r²SCAN+DMFT at 600 K with a fixed double counting, paramagnetic run on La₃Mg₃Ni₂ (space group C2/m) finished: paramagnetic DMFT band gap = 0.0 eV, mass enhancement m*/m from DFT+DMFT = 1.03, DMFT-calculated electronic heat capacity coefficient per f.u. = 14.0 mJ/(mol K²), maximum instantaneous local moment along a single axis (DMFT) = 0.94 Bohr magnetons, largest screened local moment along one axis from paramagnetic DMFT = 0.05 Bohr magnetons